formula, space group, case, method, remark, result
hexagonal La2O3, P-3m1, "Al on La's site next to Sr on La's site, charge 0, spin 1/2, about C1 symmetry, nucleus: La with 7 O at 2.36 to 2.78 Å, 2.71 Å from the atom with the most spin", PBEsol on HSE06 geometries, "a lower, rearranged state exists; the isotropic part lacks core polarization", isotropic ¹³⁹La hyperfine coupling a -10.5 MHz; axial ¹³⁹La hyperfine coupling b (A∥ = a + 2b) -1.19 MHz
InP, "F-43m, #216", "ordered substitutional alloy with Si occupying 1/8 of the P sites, electrically neutral F-43m cell of In8P7Si, tensile test along [111], fully relaxed apart from the imposed strain", RPBE, -, true tensile stress (at 15% tensile strain) 8.98 GPa; true tensile stress (at 16.2% tensile strain) 8.95 GPa; true tensile stress (at 17.5% tensile strain) 8.67 GPa